Computed values

m-HfO<sub>2</sub>, (In<sub>Hf</sub> + Si<sub>Hf</sub>) complex, charge 0, spin 1/2, about C1 symmetry, nucleus: O with 1 O at 2.10 Å and 3 Hf at 2.10 to 2.16 Å, 2.1 Å from the atom with the most spin
functional: HSE06 hybrid DFT
remark: a lower, rearranged state exists
¹⁷O isotropic hyperfine coupling constant: -78.0 MHz
uniaxial hyperfine constant b of the oxygen-17 nucleus (A∥ = a + 2b): -75.8 MHz
¹⁷O quadrupole coupling constant: -6.11 MHz
η: 0.21
spin density integrated over the atom's Voronoi cell: 0.457 electrons
s-projected spin magnetization within the atom's PAW sphere: 0.013 electrons